Calculated properties

[PBEsol at r2SCAN's lattice] β-Ga₂O₃, C(O)–Si(Ga) pair, charge 0, at a 3-fold site of O and a 4-fold site of Ga, C1 symmetry, local vibrational mode: the highest of 4, shared by the defect's C and Si (remark: its lab check passed, but had no case like this): harmonic wavenumber = 973 cm⁻¹
[RPBE on rescaled r2SCAN geometries] RuSi (Pm-3m), free-standing 1.09 nm thick (111) film, 13 atomic layers, both faces Si-terminated, 300 K, current along [1-21] (remark: not checked against measurements): width-normalized ballistic conductance at ΔE_F = +0.1 eV = 6.38 G₀/nm
[ωB97M-V//r2SCAN+rVV10] InSb(110) clean surface, reaction AsH3(g) → AsH2* + H* (dissociative adsorption; AsH2 goes to the In atom and H to the Sb atom) at two bonded surface atoms (bare In and bare Sb), in-plane supercell area 1.80 nm² (remark: r2SCAN+rVV10 missed its lab check on barriers): E_a from the adsorbed state = 1.54 eV, saddle-point energy relative to the separated reactants = 0.95 eV, barrier for the reverse reaction = 1.18 eV
[r2SCAN+rVV10] amorphous HfO₂ surface carrying 6.7 × 10¹⁴ OH/cm², band of the O-H stretch of weakly hydrogen-bonded OH bonded to two Hf (the higher in wavenumber of 2 such; one mode per cell) at the reacting site before the step O-HfCl3* + H2O → O-HfCl2(OH)* + HCl (earlier: HfCl4 binds at O-H and loses Cl as HCl), 1.2 nm² per periodic cell (remark: such values missed their lab check in r2SCAN+rVV10; one small patch, and a learned potential made the glass; rough for a hydrogen-bonded group): anharmonic frequency (Morse estimate) = 3538 cm⁻¹
[RPBE-D3//r2SCAN+rVV10] SF₆ adsorbed on fluorinated rutile SnO₂(110) with 4.7 terminal and 4.7 bridging F per nm², 0.78 intact molecules per nm² (remark: not checked against measurements; depends on the slab's thickness): adsorption energy, defined as E(adsorbate/surface) − E(surface) − E(free adsorbate) = -0.17 eV
[HSE06 on r2SCAN+rVV10 geometries] GaN in the flat-layer P6_3/mmc-type hexagonal structure (planarity imposed), 8.33% of cation sites occupied by In, epitaxially strained to the (0001) plane of the wurtzite phase at +1% biaxial strain, single Ga₄₄In₄N₄₈ SQS (remark: not checked against measurements): film energy relative to the wurtzite-type film = 520.2 meV per formula unit
[binary-encounter-Bethe (BEB) theory on G0W0 levels//ωB97X-D3(BJ)] gaseous Ca(allyl), name: (allyl)calcium (remark: not checked against measurements): Maxwellian electron-impact ionization rate coefficient at T_e = 2 eV = 3.9e-15 m³/s, Maxwellian electron-impact ionization rate coefficient at T_e = 3 eV = 1.4e-14 m³/s, Maxwellian electron-impact ionization rate coefficient at T_e = 5 eV = 4.7e-14 m³/s, Maxwellian electron-impact ionization rate coefficient at T_e = 10 eV = 1.5e-13 m³/s
[r2SCAN+rVV10] amorphous SiO₂ surface carrying 4.1 × 10¹⁴ OH/cm², band of the Si-O stretch of OH bonded to Si (mixed with the Si-O stretch of O bonded to Ru and Si; the higher in wavenumber of 2 such; one mode per cell) at the reacting site before the step O-H* + O-Ru(EtCp)* → (O)2Ru* + EtCpH (earlier: Ru(EtCp)(dmpd) binds at O-H and loses dmpd as Hdmpd; dmpd = 2,4-dimethylpentadienyl), 1.5 nm² per periodic cell (remark: one small patch, and a learned potential made the glass): mean internuclear distance r of the bonds taking part in the stretch = 1.583 Å, Cartesian spring constant between the bonded atoms along the internuclear axis = 33.9 eV/Å², relative contribution of the named vibration to the band = 53 %
[PBEsol on r2SCAN+rVV10 geometries] polar Pca2_1 ZrO₂(111) slab between the (0001) faces of two ruthenium electrodes shorted together, 6 cation planes thick, hcp Ru strained to fit the film, abrupt single-domain model, polarization counted from cubic fluorite, with 1/2 O removed and 1/2 F added for each outermost cation at its top interface, polarized toward the top interface (remark: not checked against measurements): E_z in the film (+z along the out-of-plane polarization) = 0.8 MV/cm
[DD-r2SCAN] wurtzite AlN (P6₃mc, hexagonal), Sb(N), net magnetization 0 μB (q = +6), 1 μB (q = +5) (remark: one charge is never the lowest (negative U); an unsure charge correction; such values missed their lab check): luminescence band width at 0 K for capture of an electron by the defect with charge +6 = 0.54 eV
[r2SCAN+rVV10] unsupported (001) slab of rutile TiO₂ (space group P42/mnm) containing 10 cation layers, 2×2 in-plane cell, uptake of 4 HF per face per 84 Å² (remark: not checked against measurements): average bond distance of surface fluorine coordinated by 1 cation = 1.81 Å, mean q_Bader of surface F bound to 1 cation = -0.67 e, mean cation–O bond length for 2-coordinate O at the surface = 1.82 Å, average q_Bader of surface O bound to 2 cations = -1.07 e, average metal–OH bond length of surface μ_2-OH = 2.01 Å, ⟨q_Bader⟩ of μ_2-OH at the surface = -0.61 e
[rev-vdW-DF2] the reaction iPr-dad* → CH3CH(CH3)NCHCHNC(CH3)CH3* + H* on Ni/Si-terminated NiSi(010) (axes b < a < c), iPr-dad: 1,4-diisopropyl-1,4-diazabutadiene (remark: this method missed its lab check): forward activation barrier from the adsorbed reactant = 0.81 eV, transition-state energy relative to the gas-phase reactant = -2.47 eV